Computed values

| formula | system | functional | remark | result |
|---|---|---|---|---|
| OH-terminated α-cristobalite SiO2(101) with 4.9 single Si-OH groups per nm² | band of the Hf-O stretch of OH bonded to Hf (mixed with the motion of the slab's own bonds; Hf-O stretch of O bonded to Hf and Si; 2 modes per cell) at the reacting site after the step O-Hf(C5H5)2Cl* + H2O → O-Hf(C5H5)2(OH)* + HCl (earlier: HfCp2Cl2 binds at O-H and loses Cl as HCl), 1.6 nm² cell | PBEsol | another conformer than in r2SCAN+rVV10; the product may have lower forms | mean bond length ⟨r⟩ of the stretching bonds 2.015 angstrom |
| fluorinated hexagonal La2O3(0001), with 15.0 F per nm² | band of the La-F stretch of F bonded to three La (mixed with the symmetric La-F stretch of F bonded to two La; antisymmetric La-F stretch of F bonded to three La; one mode per cell), 1.2 nm² cell | r2SCAN+rVV10 | one of several forms of this termination | mean bond length ⟨r⟩ of the stretching bonds 2.416 angstrom; longitudinal Cartesian force constant between the bonded atoms 3.4 eV/Å² |
| amorphous InGaZnO4 with 6.9 OH/nm² | band of the symmetric C-H stretch of CH3 bonded to C (2 modes per cell) at the reacting site after the step O-AlMe(OiPr)* + H2O → O-Al(OH)(OiPr)* + CH4 (earlier: AlMe2(OiPr) monomer binds at O-H and loses Me as CH4), 1.2 nm² cell | r2SCAN+rVV10 | one small patch, and a learned potential made the glass; the product may have lower forms | mean bond length ⟨r⟩ of the stretching bonds 1.094 angstrom; longitudinal Cartesian force constant between the bonded atoms 29.6 eV/Å² |
| pristine Mo(110) | band of the C-C stretch of C bonded to three C and Mo (mixed with the bend of CH bonded to two C and three Mo; one mode per cell) at the reacting site after the step Pt(MeCp)Me3 → Pt(MeCp)Me2* + Me*, 1.1 nm² cell | rev-vdW-DF2 | other bonds also changed, which the equation doesn't show; the product may have lower forms | mean bond length ⟨r⟩ of the stretching bonds 1.502 angstrom |
| β-phase Si3N4 (0001) surface with areal densities of 6.0 NH2/nm² and 6.0 NH/nm² | band of the antisymmetric N-H stretch of weakly hydrogen-bonded NH2 bonded to Si (one mode per cell) at the reacting site before the step N-HfCl(NH2)2* + NH3 → N-Hf(NH2)3* + HCl (earlier: HfCl4 binds at N-H and loses Cl as HCl, then NH3 replaces the grafted group's Cl with NH2, releasing HCl (twice)), 1.5 nm² cell | PBEsol | - | mean bond length ⟨r⟩ of the stretching bonds 1.023 angstrom |
| hydroxyl-covered (0001) face of alpha-Al2O3 with 15.3 bridged OH groups/nm² | band of the Al-O stretch of OH bonded to two Al and Hf (the higher in wavenumber of 2 such; one mode per cell) at the reacting site after the step O-H* + O-HfCl3* → (O)2HfCl2* + HCl (earlier: HfCl4 binds at O-H and loses Cl as HCl), 1.4 nm² cell | PBEsol | the product may have lower forms | mean bond length ⟨r⟩ of the stretching bonds 1.822 angstrom |
| aminated monoclinic HfO2(001), with 3.8 bridging NH2 and 3.8 bridging OH per nm² | band of the antisymmetric Hf-O stretch of OH bonded to two Hf (4 modes per cell), 1.1 nm² cell | PBEsol | - | mean bond length ⟨r⟩ of the stretching bonds 2.142 angstrom |
| otherwise hydrogen-covered silicon (110) face | band of the symmetric Ge-H stretch of GeH3 bonded to Ge (one mode per cell) at the reacting site after the step GeH4(g) → GeH3* + H* (at two bonded surface atoms (bare Ge and bare Ge)), 1.3 nm² cell | r2SCAN+rVV10 | the product may have lower forms | mean bond length ⟨r⟩ of the stretching bonds 1.532 angstrom; longitudinal Cartesian force constant between the bonded atoms 15.5 eV/Å² |